Computed values

PBE0-D3(BJ)//ωB97X-D3(BJ) gives the gas-phase dissociative electron attachment e⁻ + Mo(MeCp)(CO)2(NO) → Mo(CO)2(NO) + MeCp⁻ (remark: not checked against measurements; the double hybrid and the other functionals disagree) a 0 K thermochemical threshold energy of 3.36 eV.

B2GP-PLYP-D3(BJ)//ωB97X-D3(BJ) gives the gas-phase reaction e + SiClBr2I → SiClBrI + Br⁺ + 2e (remark: not checked against measurements) a 0 K thermochemical threshold energy of 15.37 eV.

CCSD(T)//ωB97X-D3(BJ) gives the gas-phase dissociative ionization e⁻ + isoprene → CH3C(CH2)CHCH⁺ (rearranged) + H + 2 e⁻ (parent molecule: 2-methyl-1,3-butadiene) a 0 K thermochemical threshold energy of 11.67 eV.

PBE0-D3(BJ)//ωB97X-D3(BJ) gives the gas-phase dissociative electron attachment e⁻ + AlCl(OEt) → Al(OEt) + Cl⁻ (remark: not checked against measurements) a 0 K thermochemical threshold energy of -0.44 eV.

ωB97M-V//ωB97X-D3(BJ) gives the gas-phase dissociative ionization e⁻ + Rh(hfac)(C2H4)2 → Rh(C2H4)2 + hfac⁺ (rearranged) + 2 e⁻ (hfac: hexafluoroacetylacetonato) (remark: not checked against measurements) a 0 K thermochemical threshold energy of 13.98 eV.

r²SCAN-D4//ωB97X-D3(BJ) gives the gas-phase dissociative electron attachment e⁻ + AlH(OtBu) → AlH⁻ + OtBu (remark: not checked against measurements) a 0 K thermochemical threshold energy of 3.24 eV.

CCSD(T)//ωB97X-D3(BJ) gives the gas-phase ion-pair formation e⁻ + CFBr → CBr⁺ + F⁻ + e⁻ (remark: not checked against measurements) a 0 K thermochemical threshold energy of 10.22 eV.

r²SCAN-D4//ωB97X-D3(BJ) gives the gas-phase ion-pair formation e⁻ + Si(nPr)(OMe)3 → Si(nPr)(OMe)2⁺ + OCH3⁻ + e⁻ (remark: not checked against measurements) a 0 K thermochemical threshold energy of 9.37 eV.